First-principles data

With HSE06 on r²SCAN+rVV10 geometries, we obtain for an unsupported 6-cation-layer HfO2 (100) slab cleaved from the antipolar Pbca phase (HF adsorbed on both surfaces at 1 per 26 Å² each, indexed to lattice parameters 10.0, 5.2 and 5.0 Å) (remark: not checked against measurements; sensitive to the arrangement of H; the k-mesh can miss a band edge) an electron affinity (from the bulk band edge, mean of both faces) of 3.13 eV.
With one-shot HSE06 on r²SCAN+rVV10 orbitals and geometries, we obtain for a freestanding (111)-oriented monoclinic ZrO2 (P21/c) thin film with a thickness of 5 cation layers (in-plane cell optimized, areas taken as A0 (as cut), no surface passivation) (remark: not checked against measurements; the k-mesh can miss a band edge) an electron affinity (from the bulk band edge, mean of both faces) of 2.61 eV.
Calculations on a freestanding (-111)-oriented monoclinic Hf0.5Zr0.5O2 (P21/c) thin film with a thickness of 5 cation layers (Hf and Zr ordered on alternate planes, bare slab biaxially strained by +3%) with one-shot HSE06 on r²SCAN+rVV10 orbitals and geometries (remark: not checked against measurements; the k-mesh can miss a band edge) yield an electron affinity (from the bulk band edge, mean of both faces) of 2.25 eV.